Simulation summary

Within PBEsol ΔSCF on r²SCAN+rVV10 geometries, a surface N atom (bonded to H and 2 Si; 0.3 Å below the adsorbate-free surface's top heavy atom) beside reacted SiMe3Cl (split into C3H8Si (on N and Si), H (on N) and Cl (on Si)) on β-Si3N4 (0001) surface without adsorbates (surface coverage 0.67 nm⁻²) (remark: its lab check passed, but had no case like this; the surface is metastable, as it has a lower form; other products may be lower) is found to have a N 1s BE (vs. E_vac of the adsorbate-free surface, one-point calibration to experiment) of 404.24 eV and a N 1s relative binding energy (substrate line set to zero) of 1.43 eV.

Within r²SCAN with a full core hole, an O atom (of a hydroxyl; neighbours Zn at 1.95 Å (which has 4 O), In at 2.11 Å (6 O), In at 2.41 Å (6 O); H at 0.979 Å; 0.98 Å from the defect) at interstitial H (charge +1; as a hydroxyl; nearest metals Zn at 2.3 Å, Zn at 2.5 Å, In at 2.5 Å, In at 2.6 Å and In at 2.8 Å) in amorphous InGaZnO4 (1 eV broadening, energy scale calibrated to ZnO's measured peak) (remark: such values missed their lab check; a learned potential made the glass) is found to have an O K-edge onset energy (σ = 0.25 Mb) of 533.50 eV, an intensity-weighted mean energy of the O K-edge absorption (528–548 eV) of 539.62 eV, an O K-edge XAS peak position (1st of 3 peaks) of 536.3 eV, an O K-edge absorption peak energy (2nd of 3 peaks) of 539.4 eV and an O K-edge XAS peak energy E_peak (3rd of 3) of 543.2 eV.

CH3C(CH2)CH3 adsorbed on Si-terminated tetragonal MoSi2(112) was studied in rev-vdW-DF2 (remark: this method missed its lab check), where its ΔE_ads (negative for stable adsorption) equals -1.19 eV and its ΔE_f [CH4(g)/H2(g) reference] equals 2.11 eV.

Within r²SCAN, antipolar orthorhombic HfO2 (Pbca) with 3.12% of the cations replaced by Sc and 1.56% of the anions by F (stress-free, Hf31ScO63F SQS supercell, one configuration) (remark: not checked against measurements) is found to have an energy relative to the polar orthorhombic Pca2_1 phase of -14.9 meV per formula unit.

Within HSE06 ΔSCF on HSE06+D3(BJ) geometries, an O atom (bonded to 2 Hf at 1.94 to 1.98 Å with an angle of 109°; 3.0 Å from the defect's centre; 1.2 Å into the amorphous HfO2 from the interface) at an O dangling bond (backed by one Hf) with F in place of the O (charge 0; 1.3 Å into the amorphous HfO2 from the interface) in a stack of a-HfO2/ML-WSe2 (remark: atoms' shifts narrowly missed their lab check; one small model of the interface) is found to have an O 1s chemical shift from the average binding energy in the bulk-like region of the amorphous HfO2 in the absence of the defect of -0.91 eV.

Ti on the Mo site in 2H-MoSe2 [P63/mmc] (Δμ_i = 0 for all elements, relative to the elemental phases) was studied in r²SCAN+rVV10 with HSE06 band edges (remark: not checked against measurements), where its defect formation energy at mid-gap equals -0.93 eV and its favoured charge state with the Fermi energy at the middle of the band gap equals -1 e.

Within rev-vdW-DF2, the loss of one H atom from adsorbed CH3CH(CH3)NCHCHNC(CH3)CH3 to the Al/Ni-terminated NiAl(110) surface, leaving CH3CH(CH3)NCHCHNC(CH2)CH3* and H* (remark: this method missed its lab check) is found to have an activation energy (E_a) relative to the adsorbed reactant state of 0.87 eV.

Interstitial Ni in 4H-CSi (growth conditions chosen to minimise the dopant's formation energy, Ni chemical potential -0.49 eV referenced to the element) was studied in r²SCAN with HSE06 band edges (remark: a lower state may be missing; not checked against measurements), where its E_f(q = +2, E_F = E_VBM) equals 3.32 eV, its E_f(q = +1, E_F = E_VBM) equals 3.61 eV, its E_f(q = 0, E_F = E_VBM) equals 4.30 eV and its defect formation energy at mid-gap equals 4.30 eV.

HF adsorbed on the Ir(211) surface precovered with 12.8 × 10^14 F atoms/cm² (surface cell area 1.09 nm²) was studied in rev-vdW-DF2 (remark: this method missed its lab check on clean surfaces; the layer rearranges into a higher form than its reference, and a lower one may exist; an adsorbed state may be short-lived; it binds differently on the clean surface), where its adsorption energy penalty vs. the clean surface (positive = weaker binding) equals -0.07 eV.

Within transition-state theory on optB88-vdW//r²SCAN+rVV10, the reaction [C4H10O3P]* + Mo(CO)6 → [C4H10O3P]Mo(CO)5* + CO at a full inhibitor layer of butylphosphonic acid (bound by BuPO3H2 + OH* → PC4H10O3* + H2O; 3.4 per nm²) on a-SiO2 with an OH site density of 4.1 sites/nm² (1.45 nm² supercell, gas pressure 10 Pa) (remark: not checked against measurements; an unconfirmed saddle; one patch of a glass that a learned potential made; the slab has a lower form; with estimated vibrations) is found to have an Arrhenius E_a of the reaction from the adsorbed state at 250 °C of 1.31 eV, a base-10 logarithm of the unimolecular rate constant from the adsorbed state in s⁻¹ at 250 °C of 0.3, a base-10 logarithm of the reverse rate coefficient in s⁻¹ at 250 °C of 11.7 and a log10 of the reaction probability per surface collision at 250 °C of -8.4.

gaseous AlH2F (name: fluorodihydridoaluminium) was studied in ωB97M-V//ωB97X-D3(BJ), where its cation relaxation energy (E_relaxed − E_neutral geometry) equals -0.48 eV.

Within r²SCAN+rVV10, the B20 CoSi(001) / one sheet of graphene / B20 CoSi(001) junction (listed from the bottom up, matched at 4:15:4 surface cells, strained by up to 1.5%, each crystal's close-packed rows turned from the last one's by 7° then 7°, taking the sheet's zigzag rows) (remark: an idealized interface; a lower structure may exist) is found to have an area-normalized net Bader charge of the bottom CoSi slab of 0.1 e/nm², a net Bader charge per area of the graphene of -0.2 e/nm² and a net Bader charge per area σ_Bader of the upper CoSi of 0.1 e/nm².